Simulation summary

## the gas-phase dissociative electron attachment e⁻ + RhOCl2 → RhOCl⁻ + Cl
B2GP-PLYP-D3(BJ)//ωB97X-D3(BJ) results
remark: not checked against measurements
thermochemical threshold at 0 K: 0.12 eV

## amorphous InGaZnO4 of low density (5.24 g/cm³), O atom (bonded to 3 Ga; 3.87 Å from the defect) at an O vacancy (charge 0; the missing O was bonded to 1 Ga and 3 Zn; nearest metals Ga at 1.6 Å, Zn at 1.7 Å, Zn at 2.5 Å, Zn at 2.6 Å and Zn at 3.7 Å)
LAK on r²SCAN geometries results
remark: such values missed their lab check; a learned potential made the glass
oxygen-17 quadrupolar coupling C_Q: 5.50 MHz

## hydroxylated m-ZrO₂(1̄11), bridging OH coverage 4.5 nm⁻², reaction C6H11O* + H2 → C6H12O + H* at a full inhibitor layer of 3-hexyne (bound by hexyne + H* → C6H11*; 3.0 per nm²), cell footprint 1.33 nm²
r²SCAN+rVV10 results
Bader charge of the reacting O atom at the transition state: -1.21 e
Bader charge of the reacting C atom at the transition state: -0.13 e

## amorphous In-Ga-O (In:Ga = 1:5) containing one interstitial O₂ molecule, site: beside a void, form at q = 0: triplet O₂, metal bonds: none on either O
HSE06 (relaxed in HSE06) results
remark: a learned potential made the glass; not checked against measurements, and a related check on crystals missed; one site in one model
effective electron correlation energy (U): 0.28 eV

## AlB2-type TiB2 [P6/mmm]
PBEsol + Boltzmann transport with electron-phonon scattering results
remark: the same calculation in r2SCAN missed its lab check
ρph along the a axis at 295 K: 5.76 uOhm cm
ρc(295 K), phonon-limited: 7.31 uOhm cm
resistivity due to phonon scattering at T = 295 K (1/σ_avg, with σ averaged over directions): 6.20 uOhm cm
electron mean free path λ at 295 K, from the ρλ product and the phonon-limited resistivity: 37.2 nm

## a shorted capacitor of wurtzite Al0.67Sc0.33N (0001) between Pt(111) electrodes, 8 cation planes thick, ordered alloy with zigzag chains of the rarer cation, fcc Pt strained to fit the film, abrupt single-domain model, with 1/3 N added for each outermost cation at its top interface, at the top electrode
RPBE on r²SCAN+rVV10 geometries results
remark: the same calculation in r2SCAN+rVV10 missed its lab check; includes any change in the interface's bonding
change in electron Schottky barrier height on polarization reversal (P away from minus toward the electrode): 0.08 eV

## the gas-phase dissociative ionization e⁻ + GeHI2 → GeHI + I⁺ + 2 e⁻
CCSD(T)//ωB97X-D3(BJ) results
remark: not checked against measurements
thermochemical threshold at 0 K: 11.60 eV

## gas-phase reaction Ir(Me-amd)(CO)2 → Ir(Me-amd)(CO) + CO, Me-amd: N,N'-dimethylacetamidinato
a collision-limit estimate on CCSD(T)//PBE0-D3(BJ) results
remark: not checked against measurements
log₁₀ of the upper-bound high-pressure-limit rate coefficient in s⁻¹ at 200 °C: -11.4
log₁₀ of the upper-bound high-pressure-limit rate coefficient in s⁻¹ at 300 °C: -6.2
log₁₀ of the upper-bound high-pressure-limit rate coefficient in s⁻¹ at 400 °C: -2.5

## amorphous oxide of In and Zn in the atomic ratio 1:5, O atom (bonded to 1 In and 3 Zn; 2.82 Å from the defect) at interstitial H (charge -1; as H on metal; nearest metals Zn at 1.7 Å, Zn at 1.7 Å, In at 2.7 Å, In at 3.0 Å and Zn at 3.0 Å)
r²SCAN results
remark: such values missed their lab check; a learned potential made the glass; usually not the lowest form at this charge
oxygen-17 quadrupolar coupling C_Q: -2.10 MHz
asymmetry ηQ of the quadrupole coupling tensor: 0.74

## isolated neutral N–Co diatomic system, head-on approach along the lowest potential curve found, at the stated c.m. energy
scalar-relativistic r²SCAN results
remark: not checked against measurements; r2SCAN's free Co atom has a configuration that isn't the lowest in CCSD(T)
internuclear separation at closest approach for E = 1 eV: 1.230 Å
internuclear separation at closest approach for E = 3 eV: 1.174 Å
internuclear separation at closest approach for E = 10 eV: 1.058 Å
internuclear separation at closest approach for E = 30 eV: 0.898 Å
internuclear separation at closest approach for E = 100 eV: 0.702 Å
internuclear separation at closest approach for E = 300 eV: 0.536 Å

## beta-Si₃N₄ (0001) (clean surface), S atom (in SH; bonded to H, and to Si of the surface; donating an H bond to N) of reacted H2S (split into SH (on Si) and H (on N)), surface concentration Γ = 0.67 nm⁻²
HSE06 ΔSCF on r²SCAN+rVV10 geometries results
remark: not checked against measurements; the surface is metastable, as it has a lower form; other products may be lower
S 2p3/2 BE shift from S with 2 bonded H neighbors in H₂S vapor: -2.85 eV

## gaseous MoEtCl⁺, cation of: chloro(ethyl)molybdenum
ωB97M-V//ωB97X-D3(BJ) results
ground-state 2S + 1 value: 4

## lone Cu atom on a substrate-free pristine 1T-ZrS₂ single layer
r²SCAN+rVV10 results
remark: this method missed its lab check; may not be converged
ETS − E_free atom for penetration through the sheet: -0.65 eV
saddle-point energy for Cu permeation through the sheet, relative to bulk Cu: 3.49 eV

## vacuum-separated Hf₀.₅Zr₀.₅O₂ (110) slab containing 4 cation layers and constructed from the monoclinic structure (space group P21/c), Hf and Zr alternating from plane to plane, clean and uncapped
HSE06 on r²SCAN+rVV10 geometries results
remark: not checked against measurements; the k-mesh can miss a band edge
ionization energy averaged over both surfaces: 6.82 eV
mean electron affinity of the two faces: 1.61 eV
calculated electronic band gap (counting any surface states): 5.21 eV

## AlCl3 adsorbed on Co(0001), with a full layer of H in fcc hollows, coverage 1.19 per nm², intact
rev-vdW-DF2 results
remark: not checked against measurements
adsorption energy referenced to half a gas-phase Al₂Cl₆ molecule: 0.13 eV

## Ga(NMe2)3 adsorbed on bare β-Ga2O3(010), adsorbed without dissociation, 0.73/nm²
ωB97M-V//r²SCAN+rVV10 results
remark: not checked against measurements; counts from the monomer, though the vapour can be largely dimers; the surface is metastable, as it has a lower form; at best metastable, as a reacted form is lower in r2SCAN+rVV10
E_ads (negative for stable adsorption): -5.15 eV

## reaction Ru(CH2CHCHCH2)(PhEt)(g) + 12 NH3(g) → Ru(s) + 12 HCN(g) + 20 H2(g), PhEt: ethylbenzene
CCSD(T) with measured sublimation enthalpies results
reaction enthalpy at 298 K: 20.02 eV

## wurtzite GaN containing 16.7 at.% scandium relative to total cations, (0001) layer, +2% biaxial strain, one quasi-random Ga₄₀Sc₈N₄₈ structure, lowest polarization-inversion path found with no constraint on the path, 48 formula units
r²SCAN+rVV10 results
remark: not checked against measurements
ΔEsw (switching barrier): 91.8 meV per formula unit

## polar o-Hf₀.₅Zr₀.₅O₂ with 12.5% of the cations replaced by Yb and 3.12% of the O sites left vacant as compensation, zero stress, one Hf₁₄Zr₁₄Yb₄O₆₂ SQS supercell, best unconstrained minimum-energy path found for switching 32 f.u.
r²SCAN results
remark: not checked against measurements
ΔEsw (switching barrier): 36.6 meV per formula unit

## pristine W(110), surface W atom (bonded to 10 W, and to 2 C of the adsorbate; 0.1 Å above the adsorbate-free surface's top heavy atom) beside reacted thiophene (split into C4H4 (on W) and S (on W)), surface concentration Γ = 0.88 nm⁻²
r²SCAN on r²SCAN+rVV10 geometries results
remark: other products may be lower
ground-state Bader charge of W: 0.25 e
atoms-in-molecules (AIM) charge on W with the core vacancy present and its charge counted: -0.33 e

## bare Si(100), with buckled dimers (p(2×2)), Cl atom (bonded to Si of the surface; 1.6 Å above the adsorbate-free surface's top heavy atom) of reacted InCl3 (split into In (on Si) and 3 × Cl (on Si)), coverage 0.85 per nm²
r²SCAN ΔSCF on r²SCAN+rVV10 geometries results
remark: its lab check passed, but had no case like this; other products may be lower
Cl 2p3/2 binding energy (referenced to the vacuum level of the adsorbate-free surface, calibrated to one measured line): 203.74 eV

## MoO(OH)Cl₂* → MoO₂Cl₂* + H* on Mo(110)
RPBE//rev-vdW-DF2 results
remark: this method puts whole depositions too far uphill
surface reaction energy ΔE, each adsorbate in its own cell: -1.03 eV

## Pd on S's site in free-standing monolayer 2H-MoS2
r²SCAN+rVV10 results
remark: such values missed their lab check
(0/-1) thermodynamic transition level above the valence band edge: 1.90 eV
(0/-1) thermodynamic transition level below the conduction band edge: -0.13 eV
ε(0/-1) vs. vacuum: -4.26 eV

## amorphous oxide of In and Zn in the atomic ratio 1:3, O atom (neighbours Zn at 1.91 Å (which has 4 O), Zn at 1.98 Å (4 O), Zn at 1.99 Å (5 O), Zn at 2.05 Å (5 O); 3.42 Å from the defect) at an O vacancy (charge +1; the missing O was bonded to 1 In and 3 Zn; nearest metals Zn at 1.9 Å, Zn at 1.9 Å, Zn at 2.5 Å, In at 2.6 Å and In at 3.3 Å)
HSE06 on r²SCAN geometries results
remark: a learned potential made the glass; it may ionize in a larger cell; this form is never the stable one in HSE06
s-projected atomic spin population (PAW sphere): 0.004 electrons
p-projected spin density integrated over the atomic PAW sphere: 0.028 electrons

## gaseous HfH(CH3O)2Cp
ωB97X-D3(BJ) results
dipole moment μ: 2.60 D

## SiF₃-OGe(OH)₃ + HF + H₃O⁺ reaction (aqueous, Si-O cleavage, SiGe oxide cluster model), reactants plus 3 explicit H2O, preformed etchant complex conc. 1 M, associative mechanism
B3LYP-D4/C-PCM results
remark: this method missed its lab check
Gibbs free energy increase at 25 °C between the two points that define the ωB97M-V barrier: 22.8 kJ/mol

## (101) facet of SiO₂ (α-cristobalite) terminated by NH₂ at an areal density of 4.9 nm⁻², band of the rock of CH3 bonded to C (mixed with the C-C stretch of CH3 bonded to C; the 3rd highest in wavenumber of 4 such; 2 modes per cell) at the reacting site after the step N-H* + Hf(NEtMe)4 → N-Hf(NEtMe)3* + HNEtMe, cell covering 1.6 square nanometres
GGA-PBEsol results
remark: not checked against measurements; one of several forms of this termination; the product may have lower forms
out-of-plane IR intensity per cell: 18 km/mol

## non-crystalline In–Ga–Zn oxide with [In]:[Ga]:[Zn] = 1:2:1, O atom (bonded to 2 In and 2 Zn; 3.22 Å from the defect) at an O vacancy holding two H (charge +2; as one H on metal and a hydroxyl; the missing O was bonded to 1 In, 2 Ga and 1 Zn; nearest metals Zn at 1.8 Å, In at 2.0 Å, Ga at 2.4 Å, Ga at 2.8 Å and Ga at 3.2 Å)
r²SCAN results
remark: not checked against measurements; a learned potential made the glass; includes a lasting rearrangement of the glass; without the cell's charged background, about 0.2 eV higher per unit of positive charge; with the core hole its sign may differ
O 1s binding energy shift in the initial-state approximation, relative to the O mean in the pristine film: 0.01 eV
initial-state ΔBE(O 1s) vs. the same atom without the defect: -0.02 eV

## Ge [Fd3̄m], relaxed [100] tensile loading at a fixed hydrostatic pressure of 8 GPa, with the pressurized crystal as the stress and strain reference
r²SCAN results
remark: past the first instability in r2SCAN
true tensile stress σ at ε = 22.5%: 22.4 GPa
true tensile stress σ at ε = 23.5%: 22.5 GPa
true tensile stress σ at ε = 25%: 22.2 GPa
true tensile stress σ at ε = 27.5%: 21.0 GPa

## gas-phase ligand-exchange reaction RhCl(CO)₂ + SiH(CH₃)₃ → RhH(CO)₂ + SiCl(CH₃)₃
PBE0-D3(BJ)//ωB97X-D3(BJ) results
remark: not checked against measurements
H(products) − H(reactants) at 298 K: -28.9 kJ/mol

## gaseous SiCl4⁻, doublet, anion of: silicon tetrachloride
ωB97X-D3(BJ) results
net atomic charge of silicon in the Hirshfeld scheme: 0.15 e
minimum Hirshfeld charge on a single Cl atom: -0.34 e
highest Hirshfeld charge on any Cl atom: -0.23 e
Hirshfeld spin population ρ_spin(Si): 0.51
lowest Hirshfeld spin population among the chlorine atoms: 0.04
highest Cl Hirshfeld spin population: 0.20

## Al-substituted wurtzite ZnO (cation-site fraction 12.5%) with compensating cation vacancies (cation-site fraction 6.25%), zero stress, one Zn₃₉Al₆O₄₈ special quasirandom structure (SQS)
r²SCAN results
remark: not checked against measurements
ε⊥(0) relative to c at fixed strain: 8.35
εzz (static, z ∥ c) at constant strain: 9.83